* 4H-SiC [P63mc], Sc on Si's site next to interstitial O, 4H polytype, charge 0, spin 1/2, on the quasi-cubic site of Si, about Cs symmetry, nucleus: C with 3 Si at 1.82 to 1.84 Å and 1 Sc at 2.11 Å, 3.18 Å from the atom with the most spin: DD-PBE0 on HSE06 geometries ¹³C Fermi contact term a 4.70 MHz, ¹³C anisotropic hyperfine parameter b (A∥ = a + 2b) 3.76 MHz, net spin within the atom's Voronoi cell 0.032 electrons
* C [Fd-3m], Mg on C's site next to interstitial H, charge +1, spin 1, about C3v symmetry, nucleus: C with 4 C at 1.50 to 1.55 Å, 2.34 Å from the atom with the most spin, mean of 3 alike: HSE06 ¹³C Fermi contact term a 7.84 MHz, ¹³C anisotropic hyperfine parameter b (A∥ = a + 2b) 1.85 MHz, net spin within the atom's Voronoi cell 0.025 electrons, local s-channel spin population (PAW-sphere projection) 0.003 electrons, p contribution to the site's PAW-sphere spin magnetisation 0.017 electrons